DFT results

## Nb2(TeO6)(SeO3)2 [P-1], NM calculation
HSE06+D3 results
cell volume per atom: 13.8 Å³/atom

## LuNiC2 [Amm2]
r2SCAN+rVV10 results
cell volume per atom: 11.3 Å³/atom

## Ti3Ta2Ga2C4 [R-3m]
r2SCAN results
cell volume per atom: 12.7 Å³/atom

## Sc2CBr2 [P-3m1]
optB86b-vdW results
cell volume per atom: 19.8 Å³/atom